DFT-PBEsol run on AgCo7 (P-6m2), uniaxial [11-20] strain of -1.2% finished: atomic volume = 11.1 Å³ per atom
DFT-r2SCAN run on In4SrBaO8 (Pm), under an applied pressure of 4 GPa finished: atomic volume = 14.8 Å³ per atom
MACE-MPA-0 (machine-learned potential) run on Sn3GeTe4 (P2/c) finished: atomic volume = 31.3 Å³ per atom
DFT-r2SCAN run on Ti3Mo2Ru5 (P4/mmm) finished: atomic volume = 14.5 Å³ per atom